Calculations on trigonal SnSi3 [P3m1, No. 156] (uniaxial strain ∥ [11-20]: -0.8%) with GFN1-xTB (tight binding) yield a volume of 24 Å³/atom.